Simulation summary

formula & space group & system & method & result \\
\hline
B20 CrSi & - & (111) in-plane biaxial strain of +3%, no out-of-plane cell relaxation & PBEsol & energy relative to the unstrained cell 32.03 meV/atom; mean in-plane stress, positive in tension 13.57 GPa \\
HfAg2Se3 & C2/m, No. 12 & under 3 GPa pressure & r²SCAN & longest distance from Hf to its first shell of neighbours 3.196 Å; change in volume -6.627 % \\
Co2Ru10Mo3Ta & I4/mmm, No. 139 & under 5 GPa pressure & PBEsol & density of states within about 0.4 eV of the Fermi level 0.962 states/eV per atom \\
rock-salt ScN & Fm-3m & +1% biaxial strain in the (001) plane, other dimensions held & MACE-MPA-0 (machine-learned potential) & energy relative to the unstrained cell 3.284 meV/atom; mean in-plane stress, positive in tension 4.432 GPa \\